First-principles data

Crystal, Case, Functional, Remark, "Effect of solute on work of separation, per solute atom, Rice-Wang (positive = cohesion-enhancing, negative = embrittling), TaN-side fracture surface carrying the solute [eV]", "Solute effect on work of separation, ΔW_sep per unit area, solute on the TaN cleavage surface [J/m²]"
Ru at the coincidence interface of Cu(111) with N-terminated WC-type TaN(0001), "one solute atom per 0.66 nm², matched at 4:3 surface cells, rotated by 30°, TaN strained by -0.6% and -0.6%", DFT (r2SCAN), "this method missed its lab check; an idealized interface, with no sites tried inside the TaN; the fracture surfaces are metastable", 0.00, 0.00